First-principles data

formula & space group & system & method & remark & heat of formation [eV per atom] & measured \\
\hline
Fe$_{2}$Ni$_{9}$Sn & P4/mmm, no. 123 & - & r²SCAN & - & -0.1 & - \\
Hf$_{2}$WPt & P4/mmm, no. 123 & - & HSE06 & - & -0.6 & - \\
Cu$_{2}$InSn & Pmmn, no. 59 & started as P21/m & rVV10 & doubtful: it includes the strain energy of another functional's geometry & 0.0 & - \\
SnSe2 & R-3m & - & RPA@r2SCAN & - & -0.4 & SnSe2 (P-3m1): formation enthalpy -124.7 kJ/mol (298 K) \\
Hf$_{4}$TiC$_{5}$ & R$\bar{3}$m, no. 166 & - & r2SCAN+rVV10 & doubtful: it includes the strain energy of another functional's geometry & -1.1 & - \\
PbHg$_{4}$SSe$_{4}$ & R3m, no. 160 & - & r²SCAN & - & -0.2 & - \\
Pd$_{9}$Ni$_{2}$Te & P4/mmm, no. 123 & - & PBEsol & - & 0.0 & - \\
TaCu$_{2}$ & Immm, no. 71 & - & r²SCAN & - & 0.1 & - \\
GeWS$_{2}$Se$_{2}$ & P$\bar{3}$m1, no. 164 & - & LDA & - & -0.4 & - \\
C$_{4}$H$_{9}$P$_{7}$ & P2$_{1}$/m, no. 11 & - & rVV10 & - & 0.2 & - \\
Hf2WSi2Ge & Cmmm & - & r²SCAN & - & -0.2 & - \\
ReAgF$_{6}$ & R$\bar{3}$, no. 148 & - & OFR2 & doubtful: it includes the strain energy of another functional's geometry & -1.8 & - \\
Zn$_{2}$GaSn & Pmma, no. 51 & - & MS-PBEl & doubtful: it includes the strain energy of another functional's geometry & 0.1 & - \\
Y$_{4}$As$_{3}$P & Pm$\bar{3}$m, no. 221 & - & HSE06 & doubtful: it includes the strain energy of another functional's geometry & -1.8 & - \\
LaSiO & R$\bar{3}$m, no. 166 & - & PBEsol+D3 & - & -2.2 & - \\
NbW4 & I4/m & - & PET-OMat-S (machine-learned potential) & - & 0.0 & - \\